{"compound": "C2H4 bound to the Ca atom in the MgO(001) surface", "method": "PBE-D3", "distance from the adsorption site [Å]": 3.05, "change in the vacuum level [eV]": -0.25}